First-principles data

We ran r²SCAN on RaPdO3 [P63/mmc] and found that its 4d orbital population per Pd atom (occupied states) is 7.9, its palladium 4d band centre (filled states only, valence band top at zero) is -3.98 eV, its 2p orbital population per O atom (occupied states) is 5.0 and its oxygen 2p band centre (filled states only, valence band top at zero) is -2.74 eV.

When La2CoGa2 [#2] is calculated with r²SCAN, the 5d orbital population per La atom (occupied states) is 2.2, the occupied La 5d band centre relative to E_F is -1.90 eV, the 4f orbital population per La atom (occupied states) is 0.2, the occupied La 4f band centre relative to E_F is -1.24 eV, the 3d orbital population per Co atom (occupied states) is 7.9 and the occupied Co 3d band centre relative to E_F is -1.70 eV.